Q: What does DFT (r2SCAN) give for an In atom (bonded to 6 O; 3.39 Å from the defect) at interstitial H (charge -1; as a hydroxyl; nearest metals Zn at 2.6 Å, In at 2.6 Å, In at 2.7 Å, Ga at 3.0 Å and In at 3.4 Å) in melt-quenched amorphous InGaZnO4 (quench rate 270 K/ps) (remark: not checked against measurements; a learned potential made the glass; metals trap two of the electrons, and in HSE06 such forms are almost never as stable as charge +1; without the cell's charged background, about 0.2 eV higher per unit of positive charge; with the core hole its sign may differ)?
A: The initial-state In 1s binding-energy shift (relative to its element's mean in the defect-free film) is -0.47 eV and the initial-state In 1s binding-energy shift (relative to the same atom without the defect) is 0.20 eV.